cubic Nb-Ru-Ag compound NbRu2Ag [Fm-3m]
functional: SevenNet-l3i5 (machine-learned potential)
lowest Γ-point phonon frequency excluding acoustic modes (imaginary reported as negative): 91.74 cm⁻¹

rhombohedral Mo-Co-Al compound MoCoAl10 [R-3]
functional: EAM (force field)
remark: doubtful: it relaxed to a cell whose proportions differ from the given one's by over 8%
lowest Γ-point phonon frequency excluding acoustic modes (imaginary reported as negative): 64.32 cm⁻¹

Ga2AlSb3 [P3m1]
functional: DFT-PBE
lowest Γ-point phonon frequency excluding acoustic modes (imaginary reported as negative): 28.98 cm⁻¹

hexagonal MoCrS4 (molybdenum chromium sulfide) [P-6m2], +1.2% isotropic strain within the (0001) plane
functional: r2SCAN+rVV10
lowest Γ-point phonon frequency excluding acoustic modes (imaginary reported as negative): 32.28 cm⁻¹